First-principles data

- excess In atom in non-crystalline Y2O3, in the 0 charge state, mean over the most stable site of each cell: r2SCAN (remark: this method missed its lab check; a learned potential made the glass) distance from In to its nearest atom 2.13 Å